Simulation summary

[PET-OMat-S (machine-learned potential)] LuRu2Si2 (I4/mmm, tetragonal), Ni incorporated on the Si sublattice, 1/10 substitution: energy of substitution = 2.27 eV